At the hybrid DFT (HSE06) level, a (010) slab of Ba5SnS6 (space group C2/m) (19.9 Å film) shows a γ_surf of 0.57 J/m^2.

According to DFT (PBEsol), a (010) slab of Ti2Ni2GeSi (space group Pmc2_1) (7.0 Å film) has a γ_surf of 2.52 J/m^2.

According to DFT (r2SCAN), Cr6SnSi (space group Pm-3) (remark: doubtful) has a density of states N(E) averaged over approximately E_F ± 0.4 eV of 0.786 states/eV per atom and an alloy formation enthalpy from the Pm-3n parent compounds Cr3Si and Cr3Sn of 31.85 meV atom⁻¹.

At the MACE-MPA-0 (machine-learned potential) level, a (11-20) slab of IrCo3 (space group P-6m2) (5.2 Å film) shows a γ_surf of 2.47 J/m^2.

At the hybrid DFT (HSE06) level, neutral antisite Au on the Ca sublattice (AuCa) in Ca3YAu4 (space group Im-3m) (32-atom cell) shows a density of states N(E) averaged over approximately E_F ± 0.4 eV of 0.540 states/eV per atom.

According to DFT (r2SCAN), Cd substituting for Mg in Mg2LaPd (space group Cmcm) (1 in 12) has an a of 4.339 Å, a cell length b of 10.46 Å, a lattice parameter c of 8.358 Å, a doped-site bond distance d_avg, averaged over the 12 nearest neighbours of 3.225 Å and a lattice volume change on a per-atom basis of -0.270 %.

At the hybrid DFT (HSE06) level, Cu-site Ag (AgCu) in CuWO3F2 (space group P2_1/m) (1 in 4) (remark: doubtful) shows a calculated widest DOS gap near the Fermi level E_F of 2.539 eV.

According to DFT (r2SCAN), the (100) surface of Al2PAs (space group Pmn21) (3.9 Å film) has a calculated lowest direct band-gap energy E_dir of 2.533 eV.